PET-OMat-S (machine-learned potential) predicts that CrIrCo2 in Cmcm has a ΔE_f of -0.10 eV atom⁻¹.
r2SCAN gives Ti₂Co₅Cu in I4/mmm, #139 (remark: doubtful) a DOS near E_F (about ±0.4 eV) of 0.583 states/eV per atom, a spin polarisation in the vicinity of the Fermi level of -83.35 % and a maximum site-projected spin moment of 1.438 μB.
BEEF-vdW predicts that the (10-10) surface of Sr2RuGa3 in P63/mmc (14.9 Å film) has a vacuum work function of 2.62 eV.
r2SCAN gives arsenic incorporated on the selenium sublattice in CeSeH in P6₃/mmc, #194 (1 out of 8) a total magnetization of the cell of 7 μB and a maximum site-projected spin moment of 0.880 μB.
EAM (force field) predicts that Ag₃Au₃Cu in Imm2, #44 has a bulk modulus K of 143 GPa.
PBEsol predicts that RaAg₂SiSe₄ in I222, #23 has an electron band mass of 0.20 m₀.
r²SCAN+rVV10 predicts that a neutral nickel vacancy (next to 2 Pt and 6 Sn) in Pt₂Ni₃Sn₄ in P3m1, #156 (36 atoms per supercell) has a DOS near E_F (about ±0.4 eV) of 0.424 states/eV per atom.
r²SCAN+SOC gives Ir2ZnGa in P4/mmm a calculated energy gap of 0.00 eV.
LAK gives a two-dimensional crystal of BiSe₂ in C2/m, #12 (3 monolayers) a conduction band minimum below the vacuum level of 3.73 eV.
HSE06 gives neutral antisite gallium on the arsenic sublattice in Ga₂Al₂AsSb₃ in C2, #5 (32 atoms per supercell) a calculated maximum bandgap in the neighbourhood of the Fermi energy of 0.673 eV and a calculated HOMO-LUMO gap of 0.000 eV.
r2SCAN predicts that a neutral fluorine vacancy in RuGaF₆ in R-3, #148 (32-atom cell, μ_i = μ_i(pure element)) has a defect formation enthalpy ΔH_f of 4.67 eV.
MS-PBEl predicts that a (110)-oriented surface of Hf₂C in Fd-3m, #227 (8.1 Å thick) has a DOS near E_F (about ±0.2 eV) of 0.899 states/eV per atom.